| Crystal | Case | Functional | Remark | Result |
|---|---|---|---|---|
| initially clean β-Si3N4(10-10) with 13.6 Cl/nm² adsorbed | 1.32 nm² slab cell | r2SCAN+rVV10 | a rebuilt layer, which a real surface needn't reach; from a provisional projection | mean ICOHP of the intact back bonds to N before the modification (lifted surface Si bonded to 3 Cl of the added atoms) -10.51 eV; mean ICOHP of the intact back bonds to N after the modification (lifted surface Si bonded to 3 Cl of the added atoms) -7.49 eV |
| initially bare TiN(100) with 11.2 N per 100 Å² replaced by O | 0.71 nm² slab cell | r2SCAN+rVV10 | from a provisional projection; the slab may be too thin | mean ICOHP of the intact back bonds to N before the modification (surface Ti bonded to 1 O of the added atoms) -3.13 eV; mean ICOHP of the intact back bonds to N after the modification (surface Ti bonded to 1 O of the added atoms) -3.17 eV |